First-principles data

Compound	Symmetry	System	Method	Remark	Result
(001)-oriented polar orthorhombic Hf₀.₅Zr₀.₅O₂ film (space group Pca2_1) between two short-circuited RuAl(110) electrodes	-	8 cation planes thick, ordered alloy, CsCl-type RuAl strained to fit the film, abrupt single-domain model, polarization counted from cubic fluorite, with 1 O added for each outermost cation at its top interface, polarized toward the top interface	spin-polarized r2SCAN+rVV10 on geometries relaxed without spin	not checked against measurements; includes any change in the interface's reconstruction	formation energy of the O-rich interface from the stoichiometric one, referenced to O₂ at 0 K without correction -3.87 eV per O added
amorphous mixed oxide of indium, gallium and zinc in the atomic proportions 5:1:6	-	O atom (bonded to 2 In and 2 Zn; 2.75 Å from the defect) at an O vacancy (charge 0; the missing O was bonded to 1 In and 3 Zn; nearest metals In at 1.8 Å, Zn at 1.9 Å, Zn at 2.1 Å, Zn at 2.7 Å and Zn at 3.7 Å)	r2SCAN	not checked against measurements; a learned potential made the glass; with the core hole its sign may differ	initial-state O 1s core-level binding energy shift relative to the O average in the defect-free film 0.42 eV; O 1s binding energy shift without final-state effects, relative to the same atom in the absence of the defect 0.49 eV
an As vacancy near the interface of pseudomorphic Al0.25Ga0.75As on GaAs(001)	-	6.4 Å into the GaAs from interface 1, at a site bonded to 4 Ga, Fermi level at the VBM of GaAs, against grey As	HISS	one site in one model; the defect moves or rebonds away from this site; not converged with the cell's size; not checked against measurements	formation energy of the defect with charge q = -2 6.52 eV; formation energy of the defect with charge q = -3 7.33 eV
non-crystalline Ga-Zn oxide of metal composition Ga:Zn = 5:1	-	Ga atom (neighbours O at 1.95, 1.98, 2.07, 2.12 and 2.13 Å; H at 1.71 Å; nearest metal Ga at 2.69 Å; 1.71 Å from the defect) at an O vacancy holding two H (charge 0; as two H on metals; the missing O was bonded to 3 Ga; nearest metals Ga at 1.7 Å, Ga at 1.9 Å, Ga at 2.1 Å, Zn at 2.9 Å and Ga at 3.0 Å)	LAK ΔSCF on r2SCAN geometries	not checked against measurements; a learned potential made the glass	Ga 2p chemical shift in binding energy, referenced to the average of all Ga sites in the defect-free film -0.17 eV
tetragonal rutile O₂Sn	-	pair made of Al incorporated on the Sn sublattice and N incorporated on the O sublattice (AlSn–NO), charge +4, C1 symmetry, local vibrational mode: the highest of 6 found about its light atoms	PBEsol at r2SCAN's lattice	its lab check passed, but had no case like this; the defect has a further local mode, which wasn't calculated	vibrational frequency in the harmonic approximation 1242 1/cm
amorphous Si3N4 with 4.3 NH2 and 4.3 NH per nm²	-	band of the antisymmetric C-H stretch of CH3 bonded to N (the highest in wavenumber of 3 such; 2 modes per cell) at the reacting site after the step N-H* + Hf(NMe2)4 → N-Hf(NMe2)3* + HNMe2, 1.2 nm² cell	PBEsol	not checked against measurements; one small patch, and a learned potential made the glass; the product may have lower forms; rough, from few k-points	absolute IR intensity A per cell (E ∥ surface, both directions summed) 74 km/mol
amorphous mixed oxide of indium, gallium and zinc in the atomic proportions 2:3:1	-	O atom (bonded to 3 Ga; 2.75 Å from the defect) at interstitial H (charge -1; as H on metal; nearest metals Ga at 1.5 Å, Ga at 2.4 Å, Ga at 2.8 Å, Ga at 3.1 Å and Ga at 3.3 Å)	LAK on r2SCAN geometries	such values missed their lab check; a learned potential made the glass; usually not the lowest form at this charge; includes a lasting rearrangement of the glass	¹⁷O quadrupolar coupling constant C_Q 4.29 MHz
silicon vacancy close to the Si(111)/SiO₂ interface	-	3.8 Å on the Si side of interface 2, site bonded to 4 Si atoms	HISS	one site in one model; a metastable level in HSE06; the defect moves or rebonds away from this site; a nearby site is lower; a lower state of another sort isn't counted; the same calculation in HSE06 missed its lab check	thermodynamic charge-state transition energy (+2/+1) from the top of the silicon valence band 1.17 eV
baddeleyite (O₂Zr)	-	Co incorporated on the Zr sublattice (CoZr), charge -2, spin 3/2, about C1 symmetry, nucleus: Zr with 7 O at 1.97 to 2.34 Å, 3.85 Å from the atom with the most spin	DD-PBE0 on HSE06 geometries	-	∫(ρ↑ − ρ↓) dV over the atom's Voronoi cell 0.005 electrons
step in which adsorbed cyclo[C(CH₃)(NCH₃)N(CH₃)SiH] gives up H to the mixed Ni/Si-terminated NiSi(010) surface (axes b < a < c), leaving cyclo[C(CH₃)(NCH₃)N(CH₃)Si]*	-	-	optB88-vdW//rev-vdW-DF2	the same calculation in rev-vdW-DF2 missed its lab check; only an estimate, as no saddle converged	forward barrier Ea,fwd, referenced to the adsorbed reactant 0.16 eV
NH₂ adsorbed on a (211) rhodium surface already carrying 1.7 acetylacetonate groups per square nanometer	-	1.78 nm² cell, acac: acetylacetonate	RPBE//rev-vdW-DF2	the same calculation in rev-vdW-DF2 missed its lab check on clean surfaces; the clean surface's cell may differ in width	adsorption energy penalty vs. the clean surface (positive = weaker binding) 0.10 eV
GaN	P6₃mc, No. 186	struck N lattice atom, wurtzite, PKA bonded to 4 Ga, 192-atom supercell at 0 K, recoil direction [0.11 0.08 -0.19 -1], 10° from the direction to a bonded neighbor, impact parameter 0.3 Å with the Ga atom 1.9 Å ahead	r2SCAN molecular dynamics	-	peak displacement of the struck atom (11.9 eV recoil) 1.31 Å; peak displacement of the struck atom (14.3 eV recoil) 1.38 Å; peak displacement of the struck atom (17.2 eV recoil) 1.43 Å; peak displacement of the struck atom (20.6 eV recoil) 1.52 Å; peak displacement of the struck atom (24.8 eV recoil) 1.85 Å; peak displacement of the struck atom (29.7 eV recoil) 3.19 Å
P-on-Se substitutional defect in suspended monolayer 2H-WSe₂ subjected to 4% equibiaxial tension	-	-	rev-vdW-DF2	such values missed their lab check	transition level ε(+1/0) measured from the VBM -0.23 eV; transition level ε(+1/0) measured down from the CBM 1.32 eV; defect level ε(+1/0) with respect to the vacuum level -5.65 eV; transition level ε(0/-1) measured from the VBM 0.55 eV; transition level ε(0/-1) measured down from the CBM 0.54 eV; defect level ε(0/-1) with respect to the vacuum level -4.87 eV
beta-Ga₂O₃	C2/m, No. 12	As incorporated on the Ga sublattice (AsGa), +1 charge state, spin-1/2, at the Ga site with 4 O neighbors at an average distance of 1.84 Å, near-Cs symmetry	HSE06	this charge is never the stable one	summed spin population Σρ(As) 0.32 electrons; summed spin population Σρ(Ga) 0.04 electrons; summed spin population Σρ(O) 0.64 electrons
α-cristobalite SiO2(101) with 4.9 single silanols per nm²	-	band of the bend of CH bonded to two C and Ru (mixed with the C-C stretch of CH bonded to two C and Ru; the 3rd highest in wavenumber of 6 such; 2 modes per cell) at the reacting site before the step O-Ru(C5H5)(CO)2* + H2O → O-Ru(OH)(CO)2* + CpH (earlier: RuCpEt(CO)2 binds at O-H and loses Et as C2H6), 1.6 nm² cell	PBEsol	such values missed their lab check in r2SCAN+rVV10	intensity-weighted centroid of the harmonic frequencies 1044 1/cm
cubic O₃Y₂	Ia-3, No. 206	pair made of Al incorporated on the Y sublattice and Si incorporated on the Y sublattice (AlY–SiY), charge +1, C1 symmetry, local vibrational mode: the 2nd highest of 5, mainly a stretch of O-Si	r2SCAN	its lab check passed, but had no case like this	change in harmonic wavenumber when the defect's silicon-28 atom is replaced by silicon-30 -8.1 1/cm; harmonic isotopic shift on replacing ¹⁶O with ¹⁸O at a site 1.69 Å from the defect's Si -25.7 1/cm